low-cristobalite SiO₂(101) (single-silanol coverage: 4.9 nm⁻²), band of the bend of OH bonded to Al and Si (one mode per cell) at the reacting site before the step Al-O-H* + HfCl4 → Al-O-HfCl3* + HCl (earlier: AlMe3 monomer binds at O-H and loses Me as CH4, then H2O replaces the grafted group's Me with OH, releasing CH4 (twice)), computational cell 1.6 nm² in area by rev-vdW-DF2 (remark: such values missed their lab check in r2SCAN+rVV10) => harmonic wavenumber 1142 cm-1